Computed values

Task: estimate the r2SCAN ΔSCF on r2SCAN+rVV10 geometries result for a surface Ir atom (bonded to 9 Ir, and to S of the adsorbate; 0.3 Å above the adsorbate-free surface's top heavy atom) beside reacted SF6 (split into F3S (on Ir) and 3 × F (on Ir)) on pristine iridium (111) substrate (adsorbate coverage of 0.98 per nm²) (remark: its lab check passed, but had no case like this; other products may be lower).
Answer: iridium 4f7/2 electron binding energy below the Fermi level after calibration against a single experimental peak 61.12 eV, ΔEB(Ir 4f7/2) relative to the substrate line 0.31 eV, initial-state contribution to the Ir 4f7/2 core-level shift relative to the substrate peak 0.06 eV and final-state contribution to the Ir 4f7/2 core-level shift relative to the substrate peak 0.25 eV